Computed values

Crystal, Symmetry, Case, Method, Remark, Result
As4Ca3Cu2Zn2, P-3m1, conduction electrons, r2SCAN + spin-orbit coupling, "The undoped crystal's own electrons and holes change the coefficient by 10 μV/K or more up to 10¹⁸ per cm³ at 300 K, up to 10¹⁹ at 600 K and up to 10²⁰ at 900 K, and the second set's often at heavier doping and lower temperature too. Those values, of which some even have their sign reversed, hang on the gap, and on giving electrons and holes the same relaxation time. r2SCAN usually makes a gap too narrow. HSE06 gives these bands a gap of 0.61 eV", 300 K Seebeck coefficient when doped to 1e+18 carriers per cubic centimeter -344 μV/K; 300 K Seebeck coefficient when doped to 1e+19 carriers per cubic centimeter -204 μV/K; 300 K Seebeck coefficient when doped to 1e+20 carriers per cubic centimeter -115 μV/K; 300 K Seebeck coefficient when doped to 1e+21 carriers per cubic centimeter -56 μV/K
OZn, P3m1, conduction electrons, r2SCAN + spin-orbit coupling, -, maximum PF/τ at room temperature 1.7 ×10¹⁰ W/(m K² s); maximum PF/τ at 600 K 4.7 ×10¹⁰ W/(m K² s); maximum PF/τ at 900 K 8.9 ×10¹⁰ W/(m K² s)
Mg4SnSi, R-3m, at 300 K, DFT (r2SCAN), -, force from third-order IFCs as % of that from second-order IFCs at classical thermal displacements 21; four-phonon scattering as a percentage of all scattering of heat-carrying phonons 5; coherence contribution to lattice thermal conductivity in percent 3
Hf2PdRuSb2, I-42d, free holes, r2SCAN + spin-orbit coupling, "The undoped crystal's own electrons and holes change the coefficient by 10 μV/K or more up to 10¹⁸ per cm³ at 900 K, and the second set's often at heavier doping and lower temperature too. Those values hang on the gap, and on giving electrons and holes the same relaxation time. HSE06 gives these bands a gap of 1.12 eV", 600 K Seebeck coefficient when doped to 1e+18 carriers per cubic centimeter 671 μV/K; 600 K Seebeck coefficient when doped to 1e+19 carriers per cubic centimeter 474 μV/K; 600 K Seebeck coefficient when doped to 1e+20 carriers per cubic centimeter 281 μV/K; 600 K Seebeck coefficient when doped to 1e+21 carriers per cubic centimeter 126 μV/K
Be2CuGaS4, I-42m, at 600 K, DFT (r2SCAN), -, cutoff frequency for 50% of the phonon heat transport 59 cm^-1; cutoff frequency for 90% of the phonon heat transport 192 cm^-1
Ag4P2S7, C2/c, -, DFT (r2SCAN), -, largest phonon frequency in the Brillouin zone 597 cm^-1; frequency of the highest longitudinal optical (LO) mode at the Γ point 591 cm^-1; phonon band center 212 cm^-1; Debye temperature from the first moment of the phonon density of states 406 K; largest phonon band gap 84 cm^-1; energy of zero-point lattice vibrations 39.4 meV per atom
B20 AlPt, P213, -, r2SCAN + spin-orbit coupling, "The undoped crystal's own electrons and holes change the coefficient by 10 μV/K or more up to 10²¹ per cm³ at 300 K, up to 10²¹ at 600 K and up to 10²¹ at 900 K, and the second set's often at heavier doping and lower temperature too. Those values hang on the overlap, and on giving electrons and holes the same relaxation time. HSE06 gives these bands no gap", Seebeck coefficient at zero doping and T = 300 K 20 μV/K; Seebeck coefficient at zero doping and T = 600 K 34 μV/K; Seebeck coefficient at zero doping and T = 900 K 40 μV/K
CaMnSn, P4/nmm, -, DFT (r2SCAN), -, Ca-projected ⟨ω_ph⟩ 155 cm^-1; Mn-projected ⟨ω_ph⟩ 153 cm^-1; Sn-projected ⟨ω_ph⟩ 112 cm^-1
Mg4Te3Se, R3m, holes, HSE06 + spin-orbit coupling, -, 900 K Seebeck coefficient when doped to 1e+18 carriers per cubic centimeter 623 μV/K; 900 K Seebeck coefficient when doped to 1e+19 carriers per cubic centimeter 426 μV/K; 900 K Seebeck coefficient when doped to 1e+20 carriers per cubic centimeter 243 μV/K; 900 K Seebeck coefficient when doped to 1e+21 carriers per cubic centimeter 120 μV/K
Ba4KOSb3, I4/mcm, at 600 K, r2SCAN+rVV10, -, force from third-order IFCs as % of that from second-order IFCs at classical thermal displacements 30; four-phonon scattering as a percentage of all scattering of heat-carrying phonons 21; coherence contribution to lattice thermal conductivity in percent 20
BFeNi2O5, Pbam, -, r2SCAN+U and HSE06, -, electronic dielectric constant 4.40; ε_ion 7.19; refractive index 2.10; optical anisotropy Δn 0.088; sub-bandgap reflectance 0.125; electronic polarizability α_e 10.8 Å³ per formula unit
Cr5S8Zn, I-4m2, -, DFT (r2SCAN), -, heat of formation -1.03 eV/atom